Simulation summary

rSCAN gives tetragonal SrZnSi (strontium zinc silicide) (space group I41md) (remark: doubtful: it includes the strain energy of another functional's geometry) a ΔHf of -0.4 eV/atom.

r²SCAN+D3(BJ)+SOC gives trigonal AuGa4AlSb6 (gold gallium aluminum antimonide) (space group P3m1) a ΔHf of -0.1 eV/atom.

MACE-MPA-0 (machine-learned potential) gives monoclinic Mg2ScAl3O8 (magnesium scandium aluminum oxide) (space group Cm) a ΔHf of -3.1 eV/atom.

r²SCAN+D3(BJ)+SOC predicts that hexagonal Ta-Ru-In compound Ta3Ru2In3 (space group P-62m) has a ΔHf of -0.1 eV/atom.

DFT-PBEsol gives triclinic SnTlAgCl5F (space group P1) a ΔHf of -1.1 eV/atom.

DFT-r2SCAN predicts that trigonal Sc3In2YN6 (scandium indium yttrium nitride) (space group P-3m1) has a ΔHf of -1.4 eV/atom.

DFT-HSE06 predicts that trigonal AuSbAs (space group P3m1) has a ΔHf of 0.1 eV/atom.

AM05 gives monoclinic CdMg3S3Se (space group Cm) a ΔHf of -1.1 eV/atom.

MACE-MPA-0 (machine-learned potential) gives monoclinic Ca-Cu-Sn compound CaCu2Sn2 (space group C2/m) a ΔHf of -0.3 eV/atom.

DFT (LDA) gives rhombohedral HfSn2SiO6 (space group R3) (remark: doubtful: it includes the strain energy of another functional's geometry) a ΔHf of -2.6 eV/atom.

DFT-r2SCAN predicts that monoclinic W3MoN4 (tungsten molybdenum nitride) (space group Pm) has a ΔHf of -0.2 eV/atom.

OFR2 predicts that tetragonal Ta-Ru compound Ta5Ru (space group P4/mmm) has a ΔHf of -0.2 eV/atom.